Calculated properties

Crystal  System  Functional  Remark  Ni-O bond length in the transition state (breaking bond) [Å]  Magnitude of the TS imaginary frequency with the slab atoms held fixed [cm^-1]  Transition-state net Bader charge of the adsorbate [e]  Zero-point energy correction to the forward activation energy [eV]
the reaction Ni(dmap)2* → Ni(dmap)* + dmap* on Ni/Si-terminated NiSi(111) precovered with 1.3 dmap per nm²  1.54 nm² cell, dmap: 1-dimethylamino-2-propoxide  rev-vdW-DF2  an earlier saddle may be higher  2.76  71  -1.78  0.01